Simulation summary

| Compound | Space group | Case | Theory | Remark | Result |
|---|---|---|---|---|---|
| Cs2TlFeF6 | No. 225 | shear strain of +1.12% between the [110] and [001] directions | PBE | - | largest spin moment on one atom 4.297 μB |
| KMgSb | No. 129 | - | LDA | doubtful | lowest optical phonon at the zone centre (negative if imaginary) 76.75 cm⁻¹ |